Computed values

rhombohedral Ba3As2O8(01-12) deposited on rhombohedral SrCN2(01-12) / r2SCAN+rVV10 with HSE06 band edges / valence offset (film less substrate): -1.67 eV / conduction offset (film less substrate): 0.20 eV
Pm-3m ScPt3(100) on I4/mmm BaO2(001) / r2SCAN+rVV10 (remark: this method failed a lab check: work of separation) / work of separation: 4.01 J/m²
hexagonal MgTe(11-20)/orthorhombic antiperovskite Ba3GeO(010) interface / r2SCAN+rVV10 / work of separation: 0.86 J/m² / shortest distance across: 1.90 Å / interface dipole: 1.38 eV
chalcopyrite AgInTe2(110)/cubic GaP(110) interface / r2SCAN+rVV10 / work of separation: 0.57 J/m² / shortest distance across: 2.44 Å / interface dipole: -0.22 eV
Pmna PdP2O6(010) on F-43m CdSe(110) / r2SCAN+rVV10 / shortest distance across: 2.26 Å
R-3 CaMgC2O6(10-14) on P63mc AlN(10-10) / r2SCAN+rVV10 with HSE06 band edges / valence offset (film less substrate): -1.73 eV / conduction offset (film less substrate): -0.18 eV
Ag/Ir interface / r2SCAN / interface energy: 1.067 J/m² / work of separation: 2.364 J/m²
tetragonal Ga2Te5(121)/monoclinic GaTe(20-1) interface / r2SCAN+rVV10 / work of separation: 0.22 J/m² / shortest distance across: 3.72 Å / interface dipole: 0.17 eV
tetragonal LaOCl(001) deposited on tetragonal PbTiO3(100) / r2SCAN+rVV10 with HSE06 band edges / valence offset (film less substrate): -2.59 eV / conduction offset (film less substrate): 0.16 eV
Si(001) with an Ir2Si overlayer, with interfacial Al / r2SCAN with HSE06 band edges (remark: this method failed its lab check) / electron barrier: 0.70 eV / hole barrier: 0.42 eV
cubic AcH2(111)/orthorhombic Si2N2O(110) interface / r2SCAN+rVV10 / shortest distance across: 1.55 Å / interface dipole: -1.97 eV
β-Al0.25In0.5Ga1.25O3–β-In0.5Ga1.5O3 heterointerface grown on β-Al0.25In0.5Ga1.25O3(001) / a dielectric-dependent hybrid + spin-orbit coupling / electron barrier from the first layer into the second: -0.140 eV / calculated first layer's gap: 4.526 eV / calculated second layer's gap: 4.459 eV